Calculated properties

r²SCAN+rVV10 gives AlTiS3 (space group Cm, No. 8) (remark: the magnetic order is undecided) a total magnetic moment per atom of 0.01 μ_B/atom. r²SCAN+U gives K2Co(SeO3)2 (space group C2/m, No. 12) (remark: the magnetic order is undecided) a total magnetic moment per atom of 0.27 μ_B/atom. r²SCAN gives LaMnNi2 (space group Cmcm, No. 63) (remark: the magnetic order is undecided) a total magnetic moment per atom of 1.14 μ_B/atom. r²SCAN predicts that ZrIr2Pt (space group P4/mmm, No. 123) has a total magnetic moment per atom of 0.00 μ_B/atom. r²SCAN+rVV10 predicts that Ni6Cu2Ge7Si (space group Pm) has a total magnetic moment per atom of 0.00 μ_B/atom. Measurements on LuFeO3 (orthoferrite, Pnma) find a saturation moment per atom of 0.0108 μB (in a saturating field, weak ferromagnetic moment of canted antiferromagnet). r²SCAN+U gives LuFeO3 (space group R3c, No. 161) a total magnetic moment per atom of 0.00 μ_B/atom. r²SCAN predicts that L10 MnIr (space group P4/mmm, No. 123) has a total magnetic moment per atom of 0.00 μ_B/atom. r²SCAN+rVV10 predicts that Ni2ZnAs2 (space group I4/mmm) has a total magnetic moment per atom of 0.00 μ_B/atom. GGA-PBEsol gives Cr3Si-type Nb3Al a total magnetic moment per atom of 0.00 μ_B/atom. r²SCAN gives Mn3RuSi4 (space group R3, No. 146) a total magnetic moment per atom of 0.88 μ_B/atom. r²SCAN predicts that Al4Ge3 (space group Pnnm) has a total magnetic moment per atom of 0.00 μ_B/atom. r²SCAN predicts that ZrGe2N4 (space group P4122) has a total magnetic moment per atom of 0.00 μ_B/atom. r²SCAN+U gives ZnNi2GeO5 (space group Cmcm, No. 63) a total magnetic moment per atom of 0.11 μ_B/atom. r²SCAN predicts that Sr4ScO5 (space group C2/m, No. 12) (remark: the magnetic order is undecided) has a total magnetic moment per atom of 0.03 μ_B/atom. r²SCAN gives Mg3RuO5 (space group P2_1/m, No. 11) a total magnetic moment per atom of 0.00 μ_B/atom. r²SCAN+rVV10 predicts that IrO3F (space group P2_1/c, No. 14) (remark: the magnetic order is undecided) has a total magnetic moment per atom of 0.06 μ_B/atom. HSE predicts that CsBeVS3 (space group P21/m) (remark: the magnetic order is undecided) has a total magnetic moment per atom of 0.33 μ_B/atom. r²SCAN+rVV10 gives Y2Cu3As4 (space group P21/m) a total magnetic moment per atom of 0.00 μ_B/atom. r²SCAN+U+rVV10 predicts that Cu6ZnO4 (space group I222, No. 23) has a total magnetic moment per atom of 0.00 μ_B/atom. r²SCAN+rVV10 predicts that Sn2IrO6 (space group P4_2/mnm, No. 136) (remark: the magnetic order is undecided) has a total magnetic moment per atom of 0.00 μ_B/atom. r²SCAN predicts that LaF3 (space group Fm-3m, No. 225) has a total magnetic moment per atom of 0.00 μ_B/atom. r²SCAN predicts that ScMo3Mn2Ru6Ga4 (space group R-3m, No. 166) has a total magnetic moment per atom of 0.00 μ_B/atom. GGA-PBEsol gives fluorite-type CoSi2 (space group Fm-3m, No. 225) a total magnetic moment per atom of 0.00 μ_B/atom. HSE predicts that LiBe4H5(BH4)4 (space group P-4, No. 81) has a total magnetic moment per atom of 0.00 μ_B/atom.